Calculated properties

orthorhombic Pb$_3$Sn$_2$Se$_2$Te$_3$ (Imm2)
functional: PET-MAD-S 1.6 (machine-learned potential)
lowest optical-branch frequency at the BZ center (negative for an imaginary mode): -86.20 cm⁻¹

stannite Cu2CdSnS4 (I-42m), -1.2% uniaxial strain along [001]
functional: DFT-PBEsol
lowest optical-branch frequency at the BZ center (negative for an imaginary mode): 58.52 cm⁻¹

Cu2AlBiO6 (R3)
functional: DFT-PBEsol
lowest optical-branch frequency at the BZ center (negative for an imaginary mode): 113.4 cm⁻¹

triclinic SbI$_3$Br$_2$Cl$_6$ (P$\bar{1}$), at 1.5 GPa
functional: HSE06+D3(BJ)
lowest optical-branch frequency at the BZ center (negative for an imaginary mode): 47.07 cm⁻¹

orthorhombic NbWSi (Fmmm)
functional: PET-OMat-S (machine-learned potential)
lowest optical-branch frequency at the BZ center (negative for an imaginary mode): 107.0 cm⁻¹

monoclinic CaAl$_2$O$_4$ (P2$_1$/m)
functional: DFT-PBEsol
lowest optical-branch frequency at the BZ center (negative for an imaginary mode): 151.5 cm⁻¹
mean high-frequency relative permittivity: 3.315
n$_{avg}$ (long-wavelength limit, mean over directions): 1.821
observed: CaAl2O4 (P21/c): refractive index 1.643 (at 589 nm, single value)

elpasolite Cs$_2$AgBiCl$_6$, -1.6% (001) biaxial strain
functional: r2SCAN+D3(BJ)-ATM
lowest optical-branch frequency at the BZ center (negative for an imaginary mode): -28.63 cm⁻¹
mean high-frequency relative permittivity: 3.893
n$_{avg}$ (long-wavelength limit, mean over directions): 1.973
birefringence Δn (n$_e$ − n$_o$): -0.036

Sc2FeRuIn2 (Amm2), +3.6% uniaxial strain along [100], other dimensions held
functional: DFT-HSE06
lowest optical-branch frequency at the BZ center (negative for an imaginary mode): 100.7 cm⁻¹

orthorhombic Pd$_2$Cd$_5$Ag (Cmmm)
functional: DFT-HSE06
lowest optical-branch frequency at the BZ center (negative for an imaginary mode): 24.97 cm⁻¹

tetragonal AgLi$_2$PS$_4$ (I$\bar{4}$2m), +2.25% [100]/[001] shear strain
functional: DFT-HSE06
lowest optical-branch frequency at the BZ center (negative for an imaginary mode): 53.98 cm⁻¹

hexagonal SrIr$_3$Ga$_2$ (P6/mmm)
functional: DFT-PBEsol
lowest optical-branch frequency at the BZ center (negative for an imaginary mode): -88.91 cm⁻¹

triclinic Cu$_2$GaAlOSe$_3$ (P1)
functional: SevenNet-0 (machine-learned potential)
lowest optical-branch frequency at the BZ center (negative for an imaginary mode): 38.77 cm⁻¹

orthorhombic In$_2$SSe$_2$ (Imm2)
functional: DFT-PBEsol
lowest optical-branch frequency at the BZ center (negative for an imaginary mode): 52.39 cm⁻¹

monoclinic In$_3$AlP$_3$Sb (Cm)
functional: DFT-PBEsol
lowest optical-branch frequency at the BZ center (negative for an imaginary mode): 33.95 cm⁻¹

AlSb (F-43m), -3% uniaxial strain along [111]
functional: DFT-r2SCAN
lowest optical-branch frequency at the BZ center (negative for an imaginary mode): 318.9 cm⁻¹
directionally averaged lattice thermal conductivity κ$_L$ at room temperature: 57.01 W/(m K)
in-plane (⊥ c) lattice thermal conductivity at room temperature: 57.79 W/(m K)
phonon thermal conductivity along the c-axis at room temperature: 55.45 W/(m K)
directionally averaged lattice thermal conductivity at room temperature without isotope scattering: 59.38 W/(m K)
observed: unstrained AlSb (cubic, F-43m): thermal conductivity 0.57 W/(cm K), or 57 W/(m K) (300 K); unstrained AlSb (zincblende, F-43m): thermal conductivity 0.56 W/(cm K) (300 K), thermal conductivity 57 W/(m K) (298 K)

half-Heusler HfRhAs
functional: DFT-PBEsol
lowest optical-branch frequency at the BZ center (negative for an imaginary mode): 179.0 cm⁻¹